First-principles data

Within r2SCAN+SOC, Au3Al3Se5S [Cm] is found to have a volume per atom of 22.3 Å3/atom.
Within DFT-HSE06, the (10-11) surface of Na4BaAs2 [R-3m] (12.8 Å film) is found to have an electron affinity of 1.77 eV.
Within optB88-vdW, Ba₃YNb₂O₉ [P3̄m1, trigonal] is found to have a N(E) within ~0.4 eV of E_F of 0.221 states/eV per atom.
Within PET-OMat-S (machine-learned potential), the (100) surface of Ta5Mo4 [I4/mmm] (19.3 Å film) is found to have a surface formation energy of 3.26 J m-2.
Ti3Ir2RhIn3 [P-62m] was studied in DFT-r2SCAN (remark: doubtful: the average over energy may be far from the value at the Fermi level itself, and can even change the other way), where its N(E) within ~0.4 eV of E_F equals 0.503 states/eV per atom.
Within PBEsol+DMFT, a neutral Al-on-Fe antisite defect in TiFe₂Al [Fm3̄m, cubic] (32 atoms per supercell) is found to have a largest long-lived d-shell local moment in the paramagnetic state of 0.392 Bohr magnetons and a maximum equal-time d-shell moment of 1.700 Bohr magnetons.
The (101̄1) facet of ilmenite ZnSnO₃ (film thickness 8.7 Å) was studied in DFT-HSE06, where its surface formation energy equals 1.70 J m-2.
A neutral missing As atom (site 2 of 2) in Ga₅NAs₄ [Imm2, orthorhombic] (30 atoms per supercell) was studied in DFT-HSE06, where its N(E) within ~0.4 eV of E_F equals 0.099 states/eV per atom.